{"compound": "AgAu3Sn3(0001) surface", "space_group": "R-3", "system": "slab thickness = 11.5 Å", "method": "r2SCAN+SOC", "remark": "doubtful", "average DOS within approximately ±0.2 eV of the Fermi level [states/eV per atom]": 0.346}
{"compound": "cobalt monoboride(110) surface", "space_group": "I41/amd", "system": "slab thickness = 6.2 Å", "method": "DFT-PBEsol", "average DOS within approximately ±0.2 eV of the Fermi level [states/eV per atom]": 0.680}
{"compound": "CS3Y4", "space_group": "I4/mmm", "system": "selenium-for-sulfur substitution (Se_S) (site 1 of 2), substituted fraction x = 1/12", "method": "DFT-HSE06", "remark": "doubtful: it includes the strain energy of another functional's geometry", "substitution energy [eV]": 0.59}
{"compound": "NiTaO4", "space_group": "I41md", "method": "DFT-PBEsol", "maximum local spin moment [μB]": 0.792}
{"compound": "Al2RhZr6", "space_group": "P-62m", "method": "DFT-PBEsol", "average DOS within approximately ±0.4 eV of the Fermi level [states/eV per atom]": 1.001}
{"compound": "MgN4Nb2Sc", "space_group": "P2/m", "system": "neutral missing scandium atom (v_Sc), periodic cell with 32 atoms", "method": "DFT-HSE06", "average DOS within approximately ±0.4 eV of the Fermi level [states/eV per atom]": 0.243}
{"compound": "B20 RuGe", "space_group": "P213", "system": "Ir substituting for Ru, 1 in 16", "method": "vdW-DF3-opt1", "substitution energy [eV]": 0.22}
{"compound": "AlSr", "system": "(11-20) film, about 9 Å thick, with indium in place of the outermost aluminum", "method": "BEEF-vdW", "WF [eV]": 3.51}
{"compound": "YFeB", "space_group": "P4/nmm", "system": "(100) surface, 12.3 Å film", "method": "DFT-PBEsol", "average DOS within approximately ±0.2 eV of the Fermi level [states/eV per atom]": 0.973, "spin polarisation of the electronic states near the Fermi level [%]": -15.21, "maximum local spin moment [μB]": 0.738}
{"compound": "In3AlAs4", "space_group": "Cm", "system": "neutral In vacancy (site 2 of 6), 48-atom cell", "method": "DFT-r2SCAN", "average outward movement of the atoms coordinating the defect site [Å]": -0.289, "maximum host-atom displacement [Å]": 0.371}
{"compound": "FeMn2Sn(110) surface", "space_group": "F-43m", "system": "slab thickness = 4.2 Å", "method": "DFT-r2SCAN", "WF [eV]": 4.19}
{"compound": "C3Nb3Ta2V", "space_group": "P3m1", "system": "neutral niobium on the tantalum site (Nb_Ta) (site 2 of 2), 36 atoms per supercell, pure elements as reference", "method": "DFT (LDA)", "remark": "doubtful: it includes the strain energy of another functional's geometry", "E_f [eV]": 0.15}
{"compound": "Al5Fe4Ni", "space_group": "P4/mmm", "method": "MACE-MPA-0 (machine-learned potential)", "bulk modulus B_0 [GPa]": 153}
{"compound": "C6Nb2TaV3", "space_group": "P-1", "system": "tungsten-for-niobium substitution (W_Nb), substituted fraction x = 1/4", "method": "PET-OMAD-S (machine-learned potential)", "substitution energy [eV]": 1.33}
{"compound": "C2NaO2", "space_group": "P21/c", "system": "nitrogen-for-oxygen substitution (N_O) (4-fold site), 12.5% N-doped", "method": "TM", "total spin moment per cell [μB]": 1, "maximum local spin moment [μB]": 0.396}
{"compound": "Al3Co", "space_group": "P-3m1", "system": "neutral missing cobalt atom (v_Co), periodic cell with 36 atoms", "method": "DFT-r2SCAN", "average outward movement of the atoms coordinating the defect site [Å]": -0.076, "maximum host-atom displacement [Å]": 0.091}
{"compound": "Ba2O4PbSr", "space_group": "Cmmm", "method": "r2SCAN+rVV10", "conduction-band effective mass [m₀]": 0.59}
{"compound": "MgPdF4", "system": "(010) film, about 13 Å thick ({110} on the underlying tetragonal axes), with Cl for the outermost F", "method": "DFT-HSE06", "computed bandgap [eV]": 0.00}
{"compound": "GaMgNiRu", "space_group": "Pmmm", "method": "DFT-r2SCAN", "lattice parameter a [Å]": 3.161, "cell parameter along the b axis [Å]": 4.053, "c-axis length [Å]": 4.160}
{"compound": "BaGaGe", "space_group": "P-6m2", "method": "DFT-HSE06", "V/N [Å^3/atom]": 27.9}
{"compound": "MoNb10(001) surface", "space_group": "C2/m", "system": "slab thickness = 12.3 Å", "method": "MACE-MPA-0 (machine-learned potential)", "surface formation energy [J/m2]": 2.50}
{"compound": "cesium nonachlorodibismuthate(0001) surface", "space_group": "P321", "system": "slab thickness = 9.4 Å", "method": "N12-SX", "remark": "doubtful: it includes the strain energy of another functional's geometry", "surface formation energy [J/m2]": 0.04}
{"compound": "Br2Po2Th", "space_group": "C2/m", "system": "selenium-for-bromine substitution (Se_Br), substituted fraction x = 1/12", "method": "N12", "remark": "doubtful: it includes the strain energy of another functional's geometry", "substitution energy [eV]": 0.91}
{"compound": "thortveitite-type Sc2Ge2O7", "space_group": "C2/m", "system": "In substituting for Ge, 1 in 6", "method": "DD-r2SCANH", "remark": "doubtful", "computed widest gap in the density of states around E_F [eV]": 4.402}
{"compound": "CoGePt", "space_group": "P3m1", "method": "DFT-HSE06", "computed bandgap [eV]": 0.00}
{"compound": "RuNi3Ge2", "space_group": "Pmc21", "method": "DFT-r2SCAN", "lattice parameter a [Å]": 3.727, "cell parameter along the b axis [Å]": 7.128, "c-axis length [Å]": 5.554, "density [g/cc]": 9.507, "average distance from each atom to its closest neighbor [Å]": 2.359, "Ge–neighbour distance averaged over the 9 closest atoms [Å]": 2.446}
{"compound": "O5PRh", "space_group": "C2/c", "system": "neutral missing rhodium atom (v_Rh), 28 atoms per supercell, pure elements as reference", "method": "DFT-r2SCAN", "E_f [eV]": 8.08}
{"compound": "ordered Ga0.25Al0.75N", "space_group": "I-42m", "system": "neutral hydrogen interstitial defect (H_i), 40 atoms per supercell, pure elements as reference", "method": "DFT-HSE06", "remark": "doubtful: it includes the strain energy of another functional's geometry", "E_f [eV]": 3.61}
{"compound": "Ag3Ni3Sn2(11-20) surface", "space_group": "R-3m", "system": "slab thickness = 10.9 Å", "method": "MACE-MPA-0 (machine-learned potential)", "surface formation energy [J/m2]": 0.86}
{"compound": "In3NP2", "space_group": "I-4m2", "method": "DFT-PBEsol", "computed HOMO-LUMO energy gap ΔE_HL [eV]": 0.000}
{"compound": "Al2OTi6", "space_group": "P-3m1", "method": "DFT-r2SCAN", "V/N [Å^3/atom]": 15.0}
{"compound": "Fe2NiPt(10-10) surface", "space_group": "R-3m", "system": "slab thickness = 5.3 Å", "method": "DFT-r2SCAN", "remark": "doubtful: it includes the strain energy of another functional's geometry", "surface formation energy [J/m2]": 1.99}